Calculated properties

crystal	symmetry	system	functional	remark	result
h-BN	P63/mmc	C on N's site next to C on N's site, at the measured lattice, charge -1, spin 1/2, about C2v symmetry, nucleus: C with 3 B at 1.48 to 1.50 Å, part of the defect and with the most spin, mean of 2 alike	HSE06	-	¹³C isotropic hyperfine parameter a<sub>iso</sub> 14.3 MHz; dipolar part of the ¹³C hyperfine interaction, (A∥ − A<sub>iso</sub>)/2 30.0 MHz; site spin magnetisation (Voronoi-cell integration) 0.332 electrons; s-orbital spin population in the atom's PAW sphere 0.007 electrons; p contribution to the site's PAW-sphere spin magnetisation 0.167 electrons
gaseous SiBr(NMe2)	-	name: bromo(dimethylamido)silicon	binary-encounter-Bethe (BEB) theory on G0W0 levels//ωB97X-D3(BJ)	not checked against measurements	total electron-impact ionization cross section at 70 eV 16.2 Å²; total electron-impact ionization cross section at 100 eV 15.4 Å²; total electron-impact ionization cross section at 200 eV 11.7 Å²; total electron-impact ionization cross section at 500 eV 6.67 Å²; total electron-impact ionization cross section at 1000 eV 3.99 Å²
hydroxylated monoclinic ZrO2(-111), with 4.5 bridging OH per nm²	-	surface Zr atom (bonded to 6 O, and to N of the adsorbate; 1.5 Å below the adsorbate-free surface's top heavy atom) beside the adsorbed product of the step O-Zr(NMe2)3* → O-Zr(NMe2)(NMeCH2)* + HNMe2 (earlier: Zr(NMe2)4 binds at O-H and loses NMe2 as HNMe2), coverage 0.75 per nm²	PBEsol ΔSCF on r2SCAN+rVV10 geometries	its lab check passed, but had no case like this; its calibration, in a metal, may not carry over; the product may have lower forms; less sure for a transition metal in a compound	Zr 3d5/2 core-level binding energy (CLBE, from the surface's pre-adsorption vacuum level, aligned to one measured peak) 185.72 eV
C_O-H complex near the a-SiO<sub>2</sub>/a-InGaZnO<sub>4</sub> interface	-	z = 2.5 Å into amorphous InGaZnO<sub>4</sub>, with z = 0 at interface 2	HSE06	one site in one model; includes a wider rearrangement of the stack; an unsure charge correction; not checked against measurements	binding energy relative to interstitial H 6.0 Å into amorphous InGaZnO<sub>4</sub>, bound positive, Fermi level at the amorphous InGaZnO<sub>4</sub> conduction band edge 0.25 eV
wurtzite AlN	P63mc	Ta on Al's site, charge -1, spin 3/2, about Cs symmetry, nucleus: Al with 4 N at 1.85 to 1.92 Å, 2.93 Å from the atom with the most spin, mean of 2 alike	DD-PBE0 on HSE06 geometries	sensitive to the k-mesh; the sign means little, as η is near 1	²⁷Al quadrupolar coupling constant 2.03 MHz
IrH(PF<sub>3</sub>)<sub>4</sub>(a) → IrH(PF<sub>3</sub>)<sub>3</sub>(a) + PF<sub>3</sub>(a) on Ir(111) precovered with 5.6 × 10¹⁴ CO/cm²	-	periodic surface cell of 1.61 square nanometres	harmonic transition-state theory on r2SCAN+rVV10//rev-vdW-DF2	the same calculation in rev-vdW-DF2 missed its lab check on clean surfaces' barriers; an adsorbed state may be short-lived; no saddle was found on the path	log10 of the rate constant of the forward reaction in s⁻¹ at 200 °C 8.9; log10 of the rate constant of the forward reaction in s⁻¹ at 300 °C 9.7; log10 of the rate constant of the forward reaction in s⁻¹ at 400 °C 10.2
HfSiO4	I41/amd	F on O's site next to Y on Hf's site, charge +1, spin 1/2, about Cs symmetry, nucleus: Si with 4 O at 1.60 to 1.69 Å, 1.69 Å from the atom with the most spin	HSE06	the isotropic part lacks core polarization	²⁹Si HFC A<sub>xx</sub> (principal value of smallest magnitude) 25.8 MHz; middle principal silicon-29 HFC value by magnitude 27.7 MHz; largest-magnitude principal value of the ²⁹Si hyperfine tensor 29.8 MHz
Ag	Fm-3m	Cl trapped at a vacancy	RPBE on rescaled r2SCAN geometries	not checked against measurements	log₁₀ c<sub>v</sub> for 50% Cl trapping at 100 °C (c<sub>v</sub> in vacancies per host atom) -32.7; log₁₀ c<sub>v</sub> for 50% Cl trapping at 400 °C (c<sub>v</sub> in vacancies per host atom) -18.5; log₁₀ c<sub>v</sub> for 50% Cl trapping at 800 °C (c<sub>v</sub> in vacancies per host atom) -12.0
amorphous In-Ga oxide (In:Ga = 2:1)	-	In atom (bonded to 5 O; 3.95 Å from the defect) at interstitial H (charge -1; as a hydroxyl; nearest metals Ga at 2.3 Å, Ga at 2.4 Å, In at 2.6 Å, In at 2.8 Å and Ga at 3.0 Å)	r2SCAN	not checked against measurements; a learned potential made the glass; it may ionize in a larger cell; metals trap two of the electrons, and in HSE06 such forms are almost never as stable as charge +1; includes a lasting rearrangement of the glass; without the cell's charged background, about 0.2 eV higher per unit of positive charge; with the core hole its sign may differ	initial-state In 1s core-level shift (CLS) from the mean In binding energy in the defect-free film 0.03 eV; In 1s binding energy shift in the initial-state approximation, relative to the same atom without the defect 0.01 eV
dissociation of adsorbed MeCp into cyclo[C(CH<sub>2</sub>)CHCHCHCH]* and H* on Rh(100)	-	-	harmonic transition-state theory on optB88-vdW//rev-vdW-DF2	the same calculation in rev-vdW-DF2 missed its lab check on barriers	log10 of the rate constant of the forward reaction in s⁻¹ at 200 °C 9.2; log10 of the rate constant of the forward reaction in s⁻¹ at 300 °C 9.8; log10 of the rate constant of the forward reaction in s⁻¹ at 400 °C 10.2; log10(k<sub>rev</sub>/s⁻¹) at 300 °C, per site at unit coverages 6.7
one carbon atom introduced into the amorphous TaC structure	-	one amorphous cell, bottleneck saddle of the minimum-barrier percolation path, C 1.46 Å, Ta 2.01 Å, Ta 2.04 Å, Ta 2.11 Å nearby, zero-point energy excluded	r2SCAN	not checked against measurements; the glass itself settled at a site, which makes this unsure; a cell of the glass isn't fully settled; the settled glass's own saddles weren't calculated, which makes the barrier unsure; a most stable site has a host atom moved to another place, and a lower one may have been missed; the chain of hops may not join up in DFT; exchange with the host's own atoms wasn't searched, and may be easier; for H in metallic glasses such barriers are mostly above the measured ones; a learned potential made the glass	diffusion energy barrier 3.83 eV
AlH<sub>3</sub>–N(CH<sub>3</sub>)<sub>3</sub> bond cleavage in adsorbed AlH<sub>3</sub>(N(CH<sub>3</sub>)<sub>3</sub>) on Mo(110) precovered by 8.0 Cl/nm², giving AlH<sub>3</sub>* + N(CH<sub>3</sub>)<sub>3</sub>*	-	periodic surface cell of 1.12 square nanometres	r2SCAN+rVV10//rev-vdW-DF2	the same calculation in rev-vdW-DF2 missed its lab check on clean surfaces' barriers; the barrier may be too high, as the path starts above the reactants' lowest state; the layer rearranges into a higher form than its reference, and a lower one may exist; only an estimate, as no saddle converged	apparent activation barrier, referenced to the gas-phase reactant 0.38 eV
loss of the acetylacetonate ligand from Al(CH<sub>3</sub>CH(CH<sub>2</sub>)CH<sub>3</sub>)(acac)* to give Al(CH<sub>3</sub>CH(CH<sub>2</sub>)CH<sub>3</sub>)* and acac* on Al/Ru-terminated RuAl(110)	-	acac: acetylacetonate	RPBE//rev-vdW-DF2	DFT didn't follow the whole path	activation barrier relative to the adsorbed reactant 0.73 eV
Cl-covered Ge(001)-2×1	-	reaction AsH3(g) + Cl* → AsH2* + HCl(g) (exchange with a surface group; the two bonds swap partners) at a surface Sn atom next to Ge, 2.56 nm² cell	RPBE//r2SCAN+rVV10	not checked against measurements	activation energy from the adsorbed state 1.07 eV; saddle-point energy relative to the separated reactants 1.46 eV; energy barrier of the reverse surface reaction, from adsorbed products 0.81 eV; effective energy barrier including the desorption step (largest climb from any state to any later state) 1.46 eV
AlI<sub>3</sub>_ad on the RhAl(110) facet terminated by both Al and Rh in the presence of 15.8 preadsorbed aluminum atoms per nm²	-	periodic surface cell of 1.01 square nanometres	optB88-vdW//rev-vdW-DF2	the same calculation in rev-vdW-DF2 missed its lab check on clean surfaces; the surface itself rearranges; an adsorbed state may be short-lived; it may split as it lands; the clean surface was searched harder than the layer	ΔΔE_ads vs. clean surface (positive = weaker binding) 0.42 eV
amorphous In-Zn-O with In:Zn = 1:5	-	O atom (bonded to 2 In and 1 Zn; 2.64 Å from the defect) at interstitial H (charge -1; as H on metal; nearest metals Zn at 1.7 Å, Zn at 1.7 Å, Zn at 2.6 Å, In at 2.6 Å and In at 3.3 Å)	HSE06 on r2SCAN geometries	such values missed their lab check; a learned potential made the glass; usually not the lowest form at this charge; the sign means little, as η is near 1	C_Q(¹⁷O) -5.03 MHz